Calculated properties

Crystal, Space group, Case, Functional, Remark, Result
CoPtNiAl, "Cm, #8", "point defect Fe_Al, 1 of 9 replaced", r²SCAN, -, density of states within about 0.4 eV of the Fermi level 0.779 states/eV per atom; spin polarisation near the Fermi level -47.11 %; net spin moment of the cell 24.72 μB; largest spin moment on one atom 2.873 μB
PbCd₂STe₂, "P3m1, #156", "(112̄0)-oriented surface, 9.3 Å thick", PBEsol, -, electron affinity 3.46 eV
Sr₄O₂TeSe, "Amm2, #38", -, PBEsol, -, formation energy -2.26 eV/atom
Zr₄MoGe₃, "I4/mcm, #140", -, r2SCAN+rVV10, -, volume 18.3 Å³/atom
TiVO₄, "C2/m, #12", "(001)-oriented surface, 18.5 Å thick", AM05, -, magnetic moment 0.17 μB/atom
Ba5Sr4, I4/mmm, "(100) surface, 21.5 Å film", HISS, -, density of states within about 0.2 eV of the Fermi level 1.198 states/eV per atom
Hg₆SeSTe₄, "Cm, #8", -, mBEEF, -, formation energy -0.22 eV/atom
Rh₃Ga₄, "R3̄m, #166", "point defect Au_Rh (14-fold site), 1 of 12 replaced", HSE06, -, substitution energy 1.45 eV
LaCu₂Zn₁₀, "P1̄, #2", "point defect V_Cu×, 26-atom simulation cell, with respect to the elemental phases", r²SCAN, -, formation energy 1.14 eV
CoPdNi₂, "P3m1, #156", "(112̄0)-oriented surface, 7.7 Å thick", HSE06, "doubtful: the run may have ended in a false, metastable or unconverged electronic or spin state", density of states within about 0.2 eV of the Fermi level 0.203 states/eV per atom; spin polarisation near the Fermi level 13.66 %; largest spin moment on one atom 2.326 μB
V, Im-3m, "Ni substituting for V, 1 in 32", BEEF-vdW, doubtful: it includes the strain energy of another functional's geometry, substitution energy -0.47 eV
Sc₃BiTe₂, -, "slab model of the (001) surface, approximately 12 Å thick, indexed in the ordered unit cell, with S on the outermost Te sites", mBEEF, -, density of states within about 0.2 eV of the Fermi level 0.860 states/eV per atom
K₂PtI₃Br, "Amm2, #38", -, LDA, doubtful: it includes the strain energy of another functional's geometry, energy of mixing from K2PtBr4 and K2PtI4 in the P4/mmm structure 1.137 meV/atom
K₂NaCrF₆, "Fm3̄m, #225", -, HSE06, -, theoretical widest gap near the Fermi level 5.905 eV; theoretical gap between filled and empty levels 5.905 eV; largest spin moment on one atom 2.573 μB
PdFeOTe, "P4/nmm, #129", -, PBEsol, -, elastic constant C13 28.83 GPa; elastic constant C33 160.2 GPa; elastic constant C44 10.73 GPa; largest spin moment on one atom 2.767 μB; Poisson's ratio (Hill average) 0.359
Ga₂AlPAs₂, "P3m1, #156", "point defect V_Ga× (site 1 of 4), 48-atom simulation cell, with respect to the elemental phases", PET-OMat-S (machine-learned potential), -, formation energy 3.19 eV